compound	symmetry	case	functional	remark	result
reaction Rh(CH2CHCHCH2)(Cp)* → Rh(CH2CHCCH2)(Cp)* + H* on Rh(211) precovered with 7.9 NH per nm²	-	A = 1.78 nm²	r2SCAN+rVV10//rev-vdW-DF2	the same calculation in rev-vdW-DF2 missed its lab check on clean surfaces' barriers; the slab's lower magnetic state isn't used	intrinsic activation energy of the surface step, from the adsorbed reactant 0.37 eV; transition-state energy referenced to the vapour-phase reactant -0.82 eV
adsorbate-free Re(0001)	-	reaction WCl5 → WCl4* + Cl* (dissociative adsorption), surface supercell of 1.05 nm²	RPBE//r2SCAN+rVV10	r2SCAN+rVV10 missed its lab check on barriers; a barrierless path may exist; a lower path may exist	activation barrier from the adsorbed state 0.05 eV; ΔE‡ measured from the infinitely separated reactants -2.30 eV; activation energy for the back reaction 0.01 eV
aminated monoclinic HfO2(001), with 3.8 bridging NH2 and 3.8 bridging OH per nm², then modified (added HCl: 0.9 per nm²)	-	recoil ejection of Cl from the surface, 6.103 eV Cl recoil perpendicular to and away from the surface, site 0.25 Å below the outermost atom, 1 Cl–Hf surface bond, cell area 1.06 nm², 0 K, one run	r2SCAN molecular dynamics	-	perpendicular kinetic energy E⊥ of Cl at 8.8 fs 5.69 eV; perpendicular kinetic energy E⊥ of Cl at 19.3 fs 4.95 eV; perpendicular kinetic energy E⊥ of Cl at 28.3 fs 4.42 eV; perpendicular kinetic energy E⊥ of Cl at 38.8 fs 3.95 eV; perpendicular kinetic energy E⊥ of Cl at 50.8 fs 3.52 eV
polar Pca2₁ phase of HfO₂ with 6.25 cat.% Sc and compensating vacancies on 1.56% of O sites	-	Hf₃₀Sc₂O₆₃ SQS (one configuration), (111) film strained biaxially by -1%, collective polarization reversal, anions crossing the cation planes, Pbcm-mediated	HSE06 on r2SCAN+rVV10 geometries	-	calculated energy band gap (at the transition state) 4.84 eV
2H-WS2 (P63/mmc) with Tc on 4.17% of the W sites (7.7×10²⁰ cm⁻³)	-	bulk layered crystal, periodic array of neutral dopants, at the undoped r2SCAN+rVV10 lattice, site symmetry mm2, no spin-orbit coupling	TASK on r2SCAN+rVV10 geometries	not checked against measurements; another form is close in energy, and other methods may prefer it	magnetic moment per dopant atom 0.99 μ_B; local spin moment m_Tc 0.52 μ_B; mag. moment on the atoms bonded to Tc 0.08 μ_B
a parallel bilayer of MgBr2 on HfSe2 sliding from AbC AbC to AbC BcA stacking	-	sites lettered from the bottom, anions in capitals, strained to a common lattice	LDA	not checked against measurements	interlayer shear strength τs out of AbC AbC stacking 332 MPa
O vacancy near the interface of amorphous Al₂O₃ on bixbyite In₂O₃(001)	-	at a depth of 3.1 Å in amorphous Al₂O₃ from interface 2, 3-fold coordinated by Al	r²SCAN	one site in one model; one charge is only metastable; not converged with the cell's size; a lower structure may be missing; the same calculation in HSE06 missed its lab check	+2/+1 transition level above the VBM of bixbyite In₂O₃ 3.73 eV; +2/0 transition level above the VBM of bixbyite In₂O₃ 3.13 eV
Al₃Sc	Pm3̄m	L1_2 phase, under uniaxial tensile stress along [211]	r²SCAN	-	elastic modulus E in the small-strain limit 198 GPa